Simulation summary

## Ga5AlP4As2 in P3m1, +1% uniaxial strain along [11-20]
GFN1-xTB (tight binding) results
minimum optical phonon frequency ω_min at the Γ point (imaginary modes negative): 33.19 1/cm

## LaSBr in Pmmn, on the lattice of DySBr
rVV10 results
minimum optical phonon frequency ω_min at the Γ point (imaginary modes negative): -38.34 1/cm

## GaTaP in P4/nmm, on the lattice of TaSiP
PET-MAD-S 1.6 (machine-learned potential) results
minimum optical phonon frequency ω_min at the Γ point (imaginary modes negative): 107.0 1/cm

## Ir4P4TeSe3 in R3, on the lattice of Ir4As4TeSe3
PET-OMAD-S (machine-learned potential) results
minimum optical phonon frequency ω_min at the Γ point (imaginary modes negative): 106.0 1/cm

## CuInSn in P42/mmc
HSE06 results
minimum optical phonon frequency ω_min at the Γ point (imaginary modes negative): 62.76 1/cm

## TiBi2SrO6 in R3, at 4 GPa
r2SCAN+D3(BJ) results
minimum optical phonon frequency ω_min at the Γ point (imaginary modes negative): 96.17 1/cm
average electronic part of the relative permittivity: 5.845
orientationally averaged refractive index in the long-wavelength limit: 2.418
linear birefringence (e-ray index minus o-ray index): -0.165

## BiSCl in P21/m
vdW-DF-C09 results
minimum optical phonon frequency ω_min at the Γ point (imaginary modes negative): 36.21 1/cm

## AlCuPdIr in F-43m, +1% uniaxial strain along [110]
PBEsol results
minimum optical phonon frequency ω_min at the Γ point (imaginary modes negative): 150.1 1/cm

## Ti4NO in P2/m
r²SCAN results
minimum optical phonon frequency ω_min at the Γ point (imaginary modes negative): 171.9 1/cm

## In2ScYN4 in P4mm
SevenNet-l3i5+D3(BJ) (machine-learned potential) results
minimum optical phonon frequency ω_min at the Γ point (imaginary modes negative): 104.0 1/cm

## In3CsBr4 in Cmmm, on the lattice of TlIn3Br4
r²SCAN results
minimum optical phonon frequency ω_min at the Γ point (imaginary modes negative): -55.20 1/cm
average electronic part of the relative permittivity: 4.833
orientationally averaged refractive index in the long-wavelength limit: 2.199

## LiFeO6Cl in P312
PBE0 results
minimum optical phonon frequency ω_min at the Γ point (imaginary modes negative): 178.1 1/cm

## SrGaAlTe4 in P4/nbm
Hartree-Fock results
minimum optical phonon frequency ω_min at the Γ point (imaginary modes negative): 38.13 1/cm

## PtRuO4 in Cmmm, at 6 GPa
PBEsol results
minimum optical phonon frequency ω_min at the Γ point (imaginary modes negative): 66.68 1/cm

## GaTi2 in Cmcm
PBEsol results
minimum optical phonon frequency ω_min at the Γ point (imaginary modes negative): 91.35 1/cm

## WMnO4 in P-1, on the lattice of CuWO4
PBEsol results
minimum optical phonon frequency ω_min at the Γ point (imaginary modes negative): 87.12 1/cm

## Pt6WV in P-6m2
PBEsol results
minimum optical phonon frequency ω_min at the Γ point (imaginary modes negative): 65.98 1/cm
phonon-limited basal-plane resistivity at room temperature: 16.74 μΩ·cm
phonon-induced electrical resistivity in the c direction at room temperature: 43.69 μΩ·cm
λep: 0.196
average distance an electron travels between collisions at room temperature: 9.106 nm

## O1-NiO2 in P-3m1, -0.8% uniaxial strain along [1-100]
SevenNet-0+D3(BJ) (machine-learned potential) results
minimum optical phonon frequency ω_min at the Γ point (imaginary modes negative): 364.2 1/cm

## GaAl2MoSc2 in C2/m, +1.8% shear strain between [010] and [100]
HSE06 results
minimum optical phonon frequency ω_min at the Γ point (imaginary modes negative): 129.6 1/cm

## TaZrLaO6 in P-31c
r²SCAN results
minimum optical phonon frequency ω_min at the Γ point (imaginary modes negative): 71.18 1/cm
average electronic part of the relative permittivity: 4.189
orientationally averaged refractive index in the long-wavelength limit: 2.047
linear birefringence (e-ray index minus o-ray index): -0.175

## In3AuAs2Te2 in P-4m2, on the lattice of AgIn3As2Te2
PBEsol results
minimum optical phonon frequency ω_min at the Γ point (imaginary modes negative): 19.92 1/cm

## WMoSc2Mg2O8 in C2/m
LC-ωPBE results
remark: not the ground state
minimum optical phonon frequency ω_min at the Γ point (imaginary modes negative): -130.5 1/cm

## AuK4RbP2 in R-3m
r²SCAN results
minimum optical phonon frequency ω_min at the Γ point (imaginary modes negative): 45.14 1/cm
average electronic part of the relative permittivity: 5.357
orientationally averaged refractive index in the long-wavelength limit: 2.314

## MgSc2N in R-3m
MACE-MPA-0 (machine-learned potential) results
minimum optical phonon frequency ω_min at the Γ point (imaginary modes negative): 106.4 1/cm